DFT results

## GdInO3 in P6_3cm, #185
r2SCAN meta-GGA results
energy of the lowest non-altermagnetic order relative to the lowest altermagnetic order: 0.0 meV per magnetic atom

## GdCoC in P4_2/mmc, #131
r2SCAN meta-GGA results
energy of the lowest non-altermagnetic order relative to the lowest altermagnetic order: -62.6 meV per magnetic atom